First-principles data

With PET-OMat-S (machine-learned potential), we obtain for Cr substituting for Ru in TaRuP in Pnma (1 in 8) a substitution energy of 0.35 eV.
With DFT (r2SCAN), we obtain for BaRa3Te4 in Pm-3m, no. 221 a bulk modulus of 29 GPa.
Calculations on an Ir dopant on a Cu site in Al3Cu2 in P-3m1, no. 164 (1 in 12) with DFT (r2SCAN) yield a density of states within about 0.4 eV of the Fermi level of 0.243 states/eV per atom.
With DFT (PBEsol), we obtain for a Nb dopant on a Ti site (site 1 of 3) in Sn2Ti5 in C2/m, no. 12 (1 in 20) a substitution energy of 0.35 eV.
Calculations on a Bi dopant on a Te site (site 2 of 5) in In7Te10 in R32, no. 155 (1 in 20) with DFT (r2SCAN) yield a lattice constant a of 15.33 Å, a lattice constant c of 19.37 Å, a mean distance from the doped site to its 2 nearest neighbours of 2.918 Å and a change in volume per atom of 1.696 %.
With DFT (PBEsol), we obtain for P substituting for S (site 1 of 2) in Ge5S2SeTe2 in Cm (10% P) (remark: doubtful: the k-mesh, or the interpolation on it, may be too coarse) a lattice constant a of 28.71 Å, a lattice constant b of 3.906 Å, a lattice constant c of 4.221 Å, a mean distance from the doped site to its 3 nearest neighbours of 2.516 Å and a change in volume per atom of 0.746 %.
With DFT (r2SCAN), we obtain for a Te dopant on a Sb site in half-Heusler RhSbTh (1 in 8) a substitution energy of 0.41 eV.
With DFT (PBEsol), we obtain for Ag2La4HgSn in Pmmm a density of states within about 0.4 eV of the Fermi level of 0.962 states/eV per atom.
Calculations on In3GaSb4 in Pm-3m with DFT (PBEsol) yield a volume of 26.5 Å³ per atom.
Calculations on Sb2Se2Te in R-3m with r²SCAN+rVV10 yield a computed widest gap near the Fermi level of 0.628 eV and a computed gap between filled and empty levels of 0.628 eV.
With DFT (PBEsol), we obtain for a slab model of the (110) surface of CoPt5 (about 8 Å thick ({100} on the underlying cubic axes), with Ir for the outermost Co) a net moment of 0.28 μB per atom.
Calculations on Sn3Bi12S19Cl2 in P31m (far pair) with DFT-LDA (remark: doubtful: it includes the strain energy of another functional's geometry) yield an interaction energy of the pair (negative for attraction) of 0.379 eV.
Calculations on RbKCl2 in Fm-3m with PET-OMAD-S+D3(BJ) (machine-learned potential) yield a shear modulus (Hill average) of 14.20 GPa, a Young's modulus (Hill average) of 35.73 GPa, an elastic constant C11 of 51.82 GPa, an elastic constant C12 of 10.97 GPa, an elastic constant C44 of 11.10 GPa and a Poisson's ratio (Hill average) of 0.258. In experiments on K0.5Rb0.5Cl (alloy, rock salt, Fm-3m), the shear modulus is 8.34 GPa (300 K, Hill average from single-crystal constants, resonance) and the Poisson's ratio is 0.288 (300 K, Hill average from single-crystal constants, resonance).
Calculations on cesium dibromoiodide(10-10) in R-3m, no. 166 (14.8 Å film) with hybrid DFT (HSE06) yield a surface energy of 0.07 J/m².
With DFT (PBEsol), we obtain for a N dopant on a S site (3-fold site) in Cl2CoS2 in C2/m, no. 12 (1 in 12) (remark: doubtful: the moment doesn't fit the electron count, so bands are partly filled on this k-mesh) a net spin moment of the cell of 0.874 μB and a largest spin moment on one atom of 0.224 μB.
With hybrid DFT (HSE06), we obtain for neutral Sn on the Ge site (site 5 of 9) in Ge9Si2Sn3 in P1, no. 1 (28-atom cell, from the pure elements) (remark: doubtful: it includes the strain energy of another functional's geometry) a defect formation energy of 0.22 eV.